Q: What does r²SCAN+U give for copper magnesium oxide (Cu3MgO4) (P4_2/m, #84)?
A: The total magnetic moment per atom is 0.00 Bohr magnetons per atom.

Q: What does HSE06+D3 give for Ga2SiTe (I-42d, #122)?
A: The total magnetic moment per atom is 0.00 Bohr magnetons per atom.